Computed values

## fcc Ca (Fm-3m), +1.5% uniaxial strain along [111]
WC results
ρλ perpendicular to the c-axis: 11.52 10⁻¹⁶ Ω m²
out-of-plane (c-axis) ρλ product: 12.57 10⁻¹⁶ Ω m²

## TiNbRu₃Ga intermetallic (Amm2)
DFT-PBEsol results
Debye temperature derived from elastic moduli: 459.3 K

## cesium indium molybdenum oxide (CsInMo₂O₈) (P3̄m1)
DFT-HSE06 results
V/N: 20.8 Å³ per atom

## barium erbium oxide (Ba₂Er₂O₅) (C2/m)
DFT-PBEsol results
lattice parameter along the a axis: 12.18 Å
unit cell dimension b: 4.239 Å
c: 6.987 Å
calculated density: 7.607 g cm⁻³
average nearest-neighbor distance ⟨dNN⟩: 2.321 Å
angle between the a and c axes of the conventional cell: 123.5 degrees

## Si₅C₃ (Amm2), external pressure of 4 GPa
DFT-PBEsol results
first-shell Si bond distance (max.): 1.958 Å
volumetric change: -3.437 %

## Pb₅S₄Se (C2/m)
DFT-PBEsol results
lattice parameter along the a axis: 13.93 Å
unit cell dimension b: 4.202 Å
c: 10.29 Å
calculated density: 7.871 g cm⁻³
average nearest-neighbor distance ⟨dNN⟩: 2.953 Å
angle between the a and c axes of the conventional cell: 119.5 degrees

## Sr₂SiF₈ (C2/m), under uniaxial strain of +3% in the [001] direction
DFT-PBEsol results
energy difference ΔE with respect to the unstrained lattice: 4.036 meV/atom
uniaxial tensile stress (negative in compression): 2.975 GPa

## MgIr₂Sn₂ intermetallic (P3̄m1), (112̄0) biaxial strain, ε = -1.5%
DFT-r2SCAN results
lattice parameter along the a axis: 4.436 Å
c: 5.352 Å
calculated density: 11.59 g cm⁻³
average nearest-neighbor distance ⟨dNN⟩: 2.654 Å
shortest Sn–neighbor distance in the first coordination shell: 2.640 Å
first-shell Sn bond distance (max.): 2.733 Å

## Li3Zr3PdPt2Ga3 (Imm2)
r2SCAN+D3(BJ)-ATM results
remark: doubtful
CBM effective mass: 1.54 m0

## IrPtAl₂ intermetallic (Cmme)
HISS results
DOS near EF (about ±0.4 eV): 0.321 states/eV per atom
Γ-point frequency of the computational cell's topmost phonon branch: 429.2 cm^-1

## CdIn4Sb4S (R3m)
BLYP results
remark: doubtful: it includes the strain energy of another functional's geometry
enthalpy of formation: -0.25 eV/atom

## TiV intermetallic (Pm3̄m)
RPA@r2SCAN results
remark: not the ground state; doubtful: it includes the strain energy of another functional's geometry
enthalpy of formation: 0.15 eV/atom

## KTlPb2Cl6 (R3)
DFT-HSE06 results
lattice parameter along the a axis: 7.780 Å
c: 19.59 Å
calculated density: 4.222 g cm⁻³
average nearest-neighbor distance ⟨dNN⟩: 2.939 Å

## Ti2TaWN4 (I4/mmm)
DFT-HSE06 results
enthalpy of formation: -1.09 eV/atom

## Pd5Sn (R32), on the lattice of Au5Sn
MACE-MPA-0 (machine-learned potential) results
remark: without LO-TO splitting
top zone-centre optical mode: 112 cm^-1

## Cu6Zn2N (Fm-3m)
rev-vdW-DF2 results
DOS near EF (about ±0.2 eV): 0.383 states/eV per atom

## BaPtCd₃ intermetallic (I4mm)
r2SCAN+D3(BJ) results
V/N: 25.4 Å³ per atom

## Hf₂Sn intermetallic (Cmmm)
PET-OMat-S (machine-learned potential) results
GH: 38.92 GPa
aggregate Young's modulus Y (VRH): 104.1 GPa
Poisson's ratio (Voigt–Reuss–Hill average): 0.337
polycrystalline longitudinal sound velocity: 3.623 km/s
polycrystalline shear wave velocity: 1.796 km/s
Debye temperature derived from elastic moduli: 214.8 K

## cadmium zinc selenide (CdZn₄Se₅) (R3m)
DFT (LDA) results
remark: doubtful: it includes the strain energy of another functional's geometry
enthalpy of formation: -0.61 eV/atom

## Ti₃W₅ intermetallic (Im3̄m)
PET-MAD-S 1.6 (machine-learned potential) results
polycrystalline longitudinal sound velocity: 4.568 km/s
polycrystalline shear wave velocity: 2.092 km/s
Debye temperature derived from elastic moduli: 278.7 K

## MoNi5 (P-62m)
PET-OMat-S (machine-learned potential) results
V/N: 11.5 Å³ per atom

## Zr₂CrFe₃ intermetallic (R3̄m)
DFT-HSE06 results
remark: not the ground state
DOS near EF (about ±0.2 eV): 0.457 states/eV per atom
spin polarization near the Fermi level: -5.19 %
maximum atom-resolved spin moment: 3.352 Bohr magnetons

## ScTaAg₈ intermetallic (P4/m)
optB88-vdW results
V/N: 17.7 Å³ per atom

## chalcopyrite ZnGeP₂ (I4̄2d)
PET-OMat-S (machine-learned potential) results
enthalpy of formation: -0.23 eV/atom
measured: formation enthalpy -96.7 kJ/mol